First-principles data

crystal, symmetry, theory, remark, formation energy from the elements [eV per atom], experiment
SiO2, I-4, DFT (PBEsol), -, -2.85, "SiO2 (phase not stated): formation enthalpy -910.9 kJ/mol, or -3.147 eV/atom (298 K)"
Ba2AsCl, P4/mmm, MS0, -, -1.81, -
ScTlS2, R-3m, DFT (PBEsol), -, -1.40, -
NiCu3, Pmm2, DFT-LDA, doubtful: it includes the strain energy of another functional's geometry, 0.03, -
CoIrTa, P63/mmc, r2SCAN meta-GGA, -, -0.42, -
V2S3Te, P3m1, DFT (PBEsol), doubtful: it includes the strain energy of another functional's geometry, -0.82, -
Sc2Si3, Fdd2, TM, doubtful: it includes the strain energy of another functional's geometry, -0.75, -
BeCu2GeSe3S, Cm, r2SCAN+rVV10, -, -0.48, -